Calculated properties

| Compound | System | Functional | Remark | Result |
|---|---|---|---|---|
| HfO2/SiO2 on Si0.75Ge0.25(001) strained to Si | mean line of the regular Si atoms inside the Si0.75Ge0.25 in a stack | HSE06 ΔSCF | one small model of the interface; the alloy is an ordered stand-in | E$_{VBM}$(Si$_{0.75}$Ge$_{0.25}$) − E$_{CL}$(Si 2p), calibrated to one measured line 99.41 eV |
| HfO$_{2}$/nitrided SiO$_{2}$/Si(001) | mean line of the regular Si atoms inside the amorphous SiO2 on the channel's lower face in a stack | HSE06 ΔSCF | one small model of the interface; includes this model's interface dipole | XPS binding energy of Si 2p with respect to the silicon valence band edge, calibrated to a single experimental line 102.89 eV |
| SiO$_{2}$ film on the Si(110) substrate in model 2 | mean line of the regular Si atoms inside the Si in a stack | HSE06 ΔSCF | one small model of the interface | XPS binding energy of Si 2p with respect to the silicon valence band edge, calibrated to a single experimental line 99.14 eV |
| MIM capacitor with TiN(001) electrodes, amorphous HfO$_{2}$ and amorphous SiO$_{2}$ dielectrics and 1.7 added O per nm² | Si atom (bonded to 5 O at 1.63 to 1.81 Å; bonded to the added O; 3.8 Å into the amorphous SiO2 from the electrode's outer plane) at interstitial O (2.0 Å into the amorphous SiO2 from the electrode's outer plane) in a stack | r2SCAN ΔSCF | atoms' shifts narrowly missed their lab check; one small model of the interface; the oxide's binding energies are probably too high | XPS binding energy of Si 2p with respect to the Fermi level, calibrated to a single experimental line 102.97 eV |
| ZrO$_{2}$/SiO$_{2}$ bilayer on (001) silicon | mean line of the regular Si atoms inside the amorphous SiO2 on the channel's lower face in a stack | HSE06 ΔSCF | one small model of the interface; includes this model's interface dipole | XPS binding energy of Si 2p with respect to the silicon valence band edge, calibrated to a single experimental line 103.03 eV |
| W(110)/a-SiO$_{2}$/W(110) MIM structure with 1.8 added oxygen atoms per nm² | Si atom (bonded to 4 O at 1.59 to 1.66 Å; 3.0 Å into the amorphous SiO2 from the electrode's outer plane) in a stack | LAK ΔSCF on r2SCAN geometries | atoms' shifts narrowly missed their lab check; one small model of the interface; the stack has a lower, rebuilt form; the oxide's binding energies are probably too high | XPS binding energy of Si 2p with respect to the Fermi level, calibrated to a single experimental line 103.63 eV |
| amorphous SiO2 on β-Ga2O3(010) | mean line of the regular Si atoms inside the amorphous SiO2 in a stack | r2SCAN ΔSCF on HSE06 geometries | one small model of the interface | core-level Si 2p binding energy (from the valence band maximum of β-Ga2O3, calibrated to one measured line) 100.52 eV |
| amorphous SiO2 between Mo(110) electrodes with 1.8 more O per nm² | Si atom (bonded to 2 O at 1.66 to 1.73 Å and 3 Mo at 2.38 to 2.97 Å; 2.0 Å into the amorphous SiO2 from the electrode's outer plane) in a stack | PBEsol ΔSCF on r2SCAN geometries | atoms' shifts narrowly missed their lab check; one small model of the interface; the stack has a lower, rebuilt form; the oxide's binding energies are probably too high | XPS binding energy of Si 2p with respect to the Fermi level, calibrated to a single experimental line 100.95 eV |